Calculated properties

HSE06 gives Pt on Ga's site in wurtzite GaN (P63mc) (charge 0, spin 3/2, about C3v symmetry, nucleus: Ga with 4 N at 1.95 to 1.96 Å, 5.17 Å from the atom with the most spin) a ⁶⁹Ga quadrupole coupling constant of 3.29 MHz, an asymmetry parameter η of 0.00, a spin density integrated over the atom's Voronoi cell of 0.001 electrons and a p-orbital spin population in the atom's PAW sphere of -0.001 electrons.